Crystal	Symmetry	Functional	Calculated excess of the smallest direct bandgap over the fundamental bandgap at the DD-RSH-CAM level [eV]
Mg3In2N4	P-3m1	DD-RSH-CAM with spin-orbit coupling	0.00